First-principles data

## m-HfO2(-111) (clean), reaction WF5* → WF4* + F* (further dissociation; following WF6 → WF5* + F*; the grafted W is bonded to two O of the surface), 1.31 nm² simulation cell
r2SCAN+rVV10 results
remark: the saddle may be that of another motion
R(W-F) in the transition-state geometry, bond broken: 3.84 angstrom
lower bound on ν‡ (imaginary mode, absolute value): 66 cm-1